crystal, space group, functional, D(E) averaged from about 0.2 eV below to about 0.2 eV above EF [states/eV per atom], spin polarization P close to the Fermi level [%], largest local magnetic moment (spin contribution) [Bohr magnetons]
Fe7Ge, "I4/mmm, no. 139", PBEsol, 0.877, -11.08, 2.378